When Zr₃S₄Te₂ [No. 156] is calculated with vdW-DF3-opt2, the E_f is -1.45 eV per atom.

We ran SG4 on Mo₂TaVC₄ [No. 166] and found that its E_f is -0.25 eV per atom.

When PdO₂ [No. 164] is calculated with r2SCAN+rVV10, the E_f is -0.48 eV per atom.

When IrAgCu₆ [No. 123] is calculated with WC (remark: doubtful: it includes the strain energy of another functional's geometry), the E_f is 0.10 eV per atom.